{"formula": "tetragonal Th₂Cu", "sg": "I4/mcm, tetragonal", "xc": "PET-MAD-S 1.6 (machine-learned potential)", "enthalpy of formation [eV atom⁻¹]": -0.16}
{"formula": "rhombohedral Hg₄ZnSe₅", "sg": "R3m, rhombohedral", "xc": "RPBE", "remark": "doubtful: it includes the strain energy of another functional's geometry", "enthalpy of formation [eV atom⁻¹]": -0.36}
{"formula": "tetragonal Sr₂ZrNbO₆", "sg": "P4/m, tetragonal", "xc": "MACE-MPA-0 (machine-learned potential)", "enthalpy of formation [eV atom⁻¹]": -3.13}
{"formula": "tetragonal MnFe₂Ni", "sg": "P4/mmm, tetragonal", "xc": "DFT (PBE)", "remark": "doubtful: it includes the strain energy of another functional's geometry", "enthalpy of formation [eV atom⁻¹]": 0.08}
{"formula": "Ge4SSe2Te", "sg": "Pm", "xc": "PBE+D2", "remark": "doubtful: it includes the strain energy of another functional's geometry", "enthalpy of formation [eV atom⁻¹]": -0.21}
{"formula": "orthorhombic WTiIr₂O₈", "sg": "Immm, orthorhombic", "xc": "DFT (r2SCAN)", "enthalpy of formation [eV atom⁻¹]": -1.84}
{"formula": "monoclinic Zr₃S₂Se₂Te₂", "sg": "C2, monoclinic", "xc": "r2SCAN+rVV10", "remark": "doubtful: it includes the strain energy of another functional's geometry", "enthalpy of formation [eV atom⁻¹]": -1.48}
{"formula": "monoclinic ZrPtSe₄", "sg": "P2/m, monoclinic", "xc": "PET-OMat-S (machine-learned potential)", "remark": "doubtful: it includes the strain energy of another functional's geometry", "enthalpy of formation [eV atom⁻¹]": -0.75}